DFT results

| compound | symmetry | system | method | remark | result |
|---|---|---|---|---|---|
| clean (110) facet of NiAl | - | ordered monolayer of the thiol C10H5F17S (R-SH → RS* + ½ H2, R = 1H,1H,2H,2H-perfluorodecyl), 3.46 molecules per nm², 2 per cell | BEEF-vdW on rev-vdW-DF2 geometries | not checked against measurements | grafting energy per molecule from the vapour onto the ungrafted surface (favourable when negative) -1.62 eV; substrate work function before coating 4.91 eV |
| TiO₂ | P4₂/mnm, #136 | rutile-type structure, in shear on (010) along [001], other stresses relaxed | r2SCAN meta-GGA | past the first instability in r2SCAN | relative volume change at 3.5% shear strain 0.0 %; relative volume change at 7% shear strain 0.1 %; relative volume change at 10.5% shear strain 0.3 %; relative volume change at 14% shear strain 0.5 %; relative volume change at 17.5% shear strain 0.7 %; relative volume change at 21% shear strain 1.0 % |
| wurtzite GaN | P6₃mc, #186 | indium on the gallium site next to calcium on the gallium site, charge 0, spin 1/2, about C1 symmetry, nucleus: Ca with 4 N at 2.20 to 2.26 Å, part of the defect, 2.26 Å from the atom with the most spin | PBEsol on HSE06 geometries | the isotropic part lacks core polarization | a_iso for calcium-43 4.28 MHz; anisotropic ⁴³Ca hyperfine constant b (A∥ = a + 2b) -4.64 MHz |
| theta-Al₂O₃ | - | hydrogen interstitial defect, charge +1, Cs symmetry, local vibrational mode: the 2nd highest of 2, a bend or wag of H across its bond to O | PBEsol at r²SCAN's lattice | - | wave number within the harmonic approximation 1050 cm-1 |
| (101) surface of α-cristobalite SiO₂ with a single-silanol density of 4.9 nm⁻² | - | O atom (in C3H8O3V; bonded to C and V) of the adsorbed product of the step O-VO(OiPr)2* + H2O → O-VO(OH)(OiPr)* + iPrOH (earlier: VO(OiPr)3 binds at O-H and loses OiPr as iPrOH), coverage 0.61 per nm² | r²SCAN+rVV10 | the product may have lower forms | d(O–C) 1.45 Å; d(O–V) 1.73 Å; vertical distance above the highest heavy atom of the adsorbate-free surface 2.3 Å |
| bare monoclinic-phase HfO₂ (1̄11) substrate | - | surface O atom (bonded to H and 2 Hf; 0.1 Å above the adsorbate-free surface's top heavy atom) beside reacted H2Se (split into HSe (on Hf) and H (on O)), coverage 0.76 per nm² | r²SCAN ΔSCF on r²SCAN+rVV10 geometries | its lab check passed, but had no case like this; other products may be lower | O 1s binding energy (referenced to the vacuum level of the adsorbate-free surface, calibrated to one measured line) 536.97 eV; O 1s chemical shift referenced to the substrate's own O 1s line 1.49 eV; O 1s initial-state shift vs. the substrate line 0.32 eV; final-state contribution to the O 1s core-level shift relative to the substrate peak 1.17 eV |
| Nb/Ag(100), single adatom at a close-packed step | - | - | transition-state theory on r²SCAN+rVV10 | this method missed its lab check on barriers; the adatom is metastable, as it's lower once it enters or rearranges the surface | adatom jump rate per path on the terrace at 25 °C 200 s⁻¹; adatom jump rate per path on the terrace at 100 °C 22000 s⁻¹; adatom jump rate per path on the terrace at 250 °C 4.7e+06 s⁻¹; adatom jump rate per path on the terrace at 400 °C 9.1e+07 s⁻¹ |
| tin cluster (n = 5) on a bare TiC(100) substrate | - | unreacted with the surface | RPBE | the same calculation in r2SCAN+rVV10 missed its lab check; a larger cell may hold a lower, longer shape | heaped or upright minus flat-lying energy difference 0.94 eV |
| amorphous InGaZnO₄ slab bearing 6.9 OH per square nanometer of surface | - | band of the Ga-O stretch of O bonded to Ga and Si (mixed with the Si-O stretch of O bonded to Ga and Si; 2 modes per cell) at the reacting site after the step O-H* + O-SiH2(NEt2)* → (O)2SiH2* + HNEt2 (earlier: SiH2(NEt2)2 binds at O-H and loses NEt2 as HNEt2), 1.2 nm² cell | DFT (PBEsol) | such values missed their lab check in r2SCAN+rVV10; one small patch, and a learned potential made the glass; the product may have lower forms | intensity-weighted band center in the harmonic approximation 529 cm-1 |
| a-In-Ga-O (cation ratio In:Ga = 1:1) | - | Ga atom (bonded to 4 O; 2.35 Å from the defect) at interstitial H (charge -1; as a hydroxyl; nearest metals Ga at 2.3 Å, Ga at 2.6 Å, In at 2.6 Å, Ga at 2.7 Å and In at 2.7 Å) | HSE06 on r²SCAN geometries | such values missed their lab check; a learned potential made the glass; metals trap two of the electrons, and in HSE06 such forms are almost never as stable as charge +1; includes a lasting rearrangement of the glass | NQCC C_Q for Ga-71 -9.7 MHz |
| amorphous In-Ga-Zn-O (In:Ga:Zn = 4:1:1) | - | In atom (bonded to 5 O and 1 H; to 6 O without the defect; 1.98 Å from the defect) at interstitial H (charge -1; as H on metal; nearest metals Ga at 1.6 Å, In at 2.0 Å, In at 3.1 Å, In at 3.3 Å and In at 3.4 Å) | r2SCAN meta-GGA | not checked against measurements; a learned potential made the glass; usually not the lowest form at this charge; includes a lasting rearrangement of the glass; without the cell's charged background, about 0.2 eV higher per unit of positive charge; with the core hole its sign may differ | In 1s XPS binding energy shift (initial-state approximation) referenced to the mean of all In sites in the defect-free film 0.31 eV; change in the atom's initial-state In 1s binding energy on introducing the defect 0.32 eV |
| Ta(NtBu)(NEt2)3 adsorbed on bare GaAs(110) | - | coverage 0.55 per nm², intact | RPBE-D3//r²SCAN+rVV10 | the same calculation in r2SCAN+rVV10 missed its lab check | adsorption energy E_ads (negative = exothermic) -1.05 eV |
| H-capped Si(110) (every first-layer Si bearing a single H) | - | ordered monolayer of the alkyne C20H38 (Si-H* + R-C≡CH → Si-CH=CHR*, R = octadecyl), 4.79 molecules per nm², 2 per cell | rev-vdW-DF2 | this kind of calculation missed its lab check; such tilts were far too large | mean chain tilt from the substrate normal 35 degrees |
| bulk fcc Cu without defects | - | pulled normal to (114) at 0 K with the lateral lattice held and no shear, in its smallest cell, which allows no slip, tension positive | r2SCAN meta-GGA | - | normal stress at 18% strain 21.4 GPa; normal stress at 21% strain 22.7 GPa; normal stress at 24% strain 23.4 GPa; normal stress at 27% strain 23.8 GPa; normal stress at 30% strain 23.9 GPa; normal stress at 30.75% strain 23.9 GPa |
| elementary step CCHCHC(C)C* → CCHCHCC* + C* over Ir(211) in the presence of 3.7 preadsorbed O* per nm² | - | 1.09 nm² cell | RPBE//rev-vdW-DF2 | not checked against measurements | ΔEr (each adsorbed species calculated separately) -0.29 eV |
| SiHI2 adsorbed on Si-terminated tetragonal MoSi2(112) precovered with 1.8 C6H6 per nm² | - | 1.65 nm² cell | r²SCAN+rVV10//rev-vdW-DF2 | the same calculation in rev-vdW-DF2 missed its lab check on clean surfaces | ΔEf (vs. HI(g), SiH₄(g), H₂(g)) -2.63 eV |